compound & space group & functional & reflectance (450 nm) [%] & reflectance (550 nm) [%] & reflectance (633 nm) [%] & reflectance (650 nm) [%] \\
\hline
LaYRh2Ga2 & P-3m1 & r²SCAN & 51 & 54 & 56 & 56 \\